First-principles data

optB88-vdW//r2SCAN+rVV10 gives tetrakis(dimethylamido)hafnium adsorbed on a full inhibitor layer of 3-hexyne (bound by hexyne → C6H9* + ½ H2; 3.3 per nm²) on Mo (110), bare (1.54 nm² cell) (remark: not checked against measurements) a molecular adsorption energy (negative if bound) of -0.91 eV.

HSE06 hybrid DFT gives an O vacancy near the interface of orthorhombic Hf0.5Zr0.5O2(100) on amorphous SiO2 (0.4 Å into the orthorhombic Hf0.5Zr0.5O2 from interface 2, at a site bonded to 1 Hf + 1 Zr) (remark: one site in one model; a metastable level; this method missed its lab check; includes rebonding) a vertical level above valence band of orthorhombic Hf0.5Zr0.5O2 (charge +1 to +2) of 2.53 eV, a relaxation energy after the vertical transition (charge +1 to +2) of 2.13 eV and a mass-weighted displacement ΔQ between the charge states (+2/+1) of 14.7 amu^½ Å.

ωB97M-V/SMD//B3LYP-D4 predicts that the intermediate in the aqueous cleavage of the Si-Si bond of SiF-Si at a corner of a ten-atom cage cut from silicon and capped with H, as on a (111) face (a cluster model of silicon) by water (3 further explicit waters, in pure water, associative path; at this point: adduct) has a Si-Si Wiberg bond order (bond to the leaving group) of 0.93, an intrinsic atomic orbital charge on the central Si of 0.77 e, an intrinsic atomic orbital charge on the leaving Si of 0.18 e and a Si-O Wiberg bond order (new bond) of 0.55.

PBEsol ΔSCF on r2SCAN+rVV10 geometries predicts that a surface Rh atom (bonded to H and 9 Rh, and to Si of the adsorbate; 0.1 Å above the adsorbate-free surface's top heavy atom; one of 4 alike) beside reacted Si2H6 (split into H2Si2 (on Rh) and 4 × H (on Rh)) on bare (111)-oriented rhodium surface (coverage 1.01 per nm²) (remark: its lab check passed, but had no case like this; other products may be lower) has a core-level Rh 3d5/2 binding energy (from the Fermi level, calibrated to one measured line) of 306.96 eV and a core-level Rh 3d5/2 binding-energy shift (relative to the substrate's own line) of -0.26 eV.

HISS gives interstitial H near the interface of Si3N4 on the polar faces of Al0.25Ga0.75N (3.6 Å into the Al0.25Ga0.75N from interface 1, the metal face, (0001), of Al0.25Ga0.75N against Si3N4, bonded to 1 N at charge +1, bonded to 1 Al + 2 Ga at charge -1) (remark: one site in one model; a metastable level in HSE06; the H stays a proton, with its electrons on the stack's own atoms; the same calculation in HSE06 missed its lab check) a transition level above valence band of Al0.25Ga0.75N (+1/0) of 3.93 eV.

r2SCAN+rVV10 predicts that MoO2Cl2 adsorbed on bare TiC(100) (1.21 nm² cell) has a shortest distance from the molecule's Mo to the surface's C of 1.89 Å, a shortest distance from the molecule's O to the surface's Ti of 2.00 Å, a shortest distance from the molecule's Cl to the surface's Ti of 2.55 Å, an elongation of the molecule's most stretched Mo-Cl bond on adsorption of 10 % and a net Bader charge of the adsorbed molecule of -1.05 e.

scalar-relativistic ωB97M-V gives an isolated pair of neutral Ti and In atoms (lowest electronic state found, head-on collision, by centre-of-mass energy) (remark: not checked against measurements) a distance of closest approach (at 1 eV) of 2.169 Å, a distance of closest approach (at 3 eV) of 1.984 Å, a distance of closest approach (at 10 eV) of 1.705 Å, a distance of closest approach (at 30 eV) of 1.414 Å, a distance of closest approach (at 100 eV) of 1.103 Å and a distance of closest approach (at 300 eV) of 0.837 Å.

PBEsol + Boltzmann transport with a constant relaxation time gives hexagonal ScRh6P4 (space group P-6) (r2SCAN structure) (remark: the same calculation in r2SCAN missed its lab check on Hall coefficients for a constant mean free path; so anisotropic that a polycrystal's value can lie far from the mean) an ordinary weak-field Hall coefficient at 295 K (negative if electron-like) (field along a) of -9.00 ×10⁻¹⁰ m³/C, an ordinary weak-field Hall coefficient at 295 K (negative if electron-like) (field along c) of -5.38 ×10⁻¹⁰ m³/C and an ordinary weak-field Hall coefficient at 295 K (negative if electron-like) (averaged over directions) of -7.79 ×10⁻¹⁰ m³/C.

r2SCAN meta-GGA gives Ba on Hf's site next to Si on Hf's site in monoclinic HfO2 (space group P21/c) (charge -2, C1 symmetry, local vibrational mode: the 2nd highest of 2, mainly a stretch of O-Si) a share of the mode's kinetic energy (on an O 1.64 Å from the defect's Si) of 0.54 and a share of the mode's kinetic energy (on the defect's Si) of 0.31.

r2SCAN+rVV10 predicts that a 5-layer stack of GaS in AbbA CaaC AbbA CaaC AbbA stacking (sites lettered from the bottom, anions in capitals) (remark: not checked against measurements) has a conduction band minimum relative to the vacuum above (at M) of -3.883 eV, a share of the conduction band minimum on layer 1 from the bottom of 3 %, a share of the conduction band minimum on layer 2 from the bottom of 22 %, a share of the conduction band minimum on layer 3 from the bottom of 52 %, a share of the conduction band minimum on layer 4 from the bottom of 22 % and a share of the conduction band minimum on layer 5 from the bottom of 3 %.

PBEsol ΔSCF on r2SCAN+rVV10 geometries gives an O atom (bonded to C, and to Al of the surface) of intact adsorbed acetic acid on amorphous Al2O3 bearing 7.2 fluorine atoms per square nanometer (coverage 0.90 per nm²) (remark: not checked against measurements; one small patch, and a learned potential made the glass; the surface is metastable, as it has a lower form) a core-level O 1s binding-energy shift (relative to O bonded to C in gaseous AcOH) of 1.79 eV.

HSE06 hybrid DFT gives a missing oxygen atom complexed with a missing silicon atom in sinoite (Si2N2O) (charge -1, spin 1/2, about C1 symmetry, nucleus: N with 2 Si at 1.69 Å, with the most spin) a principal ¹⁴N hyperfine value (smallest in size) of 12.9 MHz, a principal ¹⁴N hyperfine value (middle in size) of 14.1 MHz, a principal ¹⁴N hyperfine value (largest in size) of 123 MHz and a core-polarization part of the isotropic ¹⁴N hyperfine coupling of -35.8 MHz.

r2SCAN with HSE06 band edges gives a lanthanum-for-scandium substitution in monoclinic ordered Sc0.125Al0.875N (space group Cm) (an ordered alloy, in the growth that favours it most, with chemical potentials relative to the elements of -0.42 eV for La and -1.7 eV for Sc) (remark: the host itself is unstable; the chemical potentials are unsure; not checked against measurements) a formation energy with Fermi level at valence band top (charge 0) of 2.26 eV, a formation energy with Fermi level at valence band top (charge -1) of 7.77 eV, a formation energy with Fermi level at valence band top (charge -2) of 13.55 eV and a formation energy with Fermi level in mid gap of 2.26 eV.

DFT-LDA gives perovskite SrTiO3 with 2 Er substituting for Ti and 1 O vacancy per 4 formula units (lowest arrangement found, stress-free, space group Pm, pseudocubic axes a ≤ b ≤ c) (remark: the same calculation in PBEsol on the r2SCAN+rVV10 structure missed its lab check) an optical permittivity along a of 4.53, an optical permittivity along b of 4.64 and an optical permittivity along c of 4.21.

HSE06 on r2SCAN geometries predicts that an O atom (bonded to 2 In and 1 Zn; 2.87 Å from the defect) at an O vacancy holding one H (charge +1; as H on metal; the missing O was bonded to 2 In and 1 Zn; nearest metals In at 2.1 Å, In at 2.1 Å, Zn at 2.7 Å, Zn at 3.6 Å and Zn at 3.6 Å) in low-density a-InGaZnO4 (ρ = 5.53 g/cm³) (remark: such values missed their lab check; a learned potential made the glass) has a quadrupole coupling C_Q of ¹⁷O of 4.39 MHz.

DD-PBE0 on HSE06 geometries predicts that substitutional germanium complexed with chromium in an interstitial position in Si (charge +1, spin 5/2, about C2v symmetry, nucleus: Si with 4 Si at 2.33 to 2.35 Å, 4.8 Å from the atom with the most spin, mean of 2 alike) has a net spin on the atom (in its Voronoi cell) of 0.014 electrons.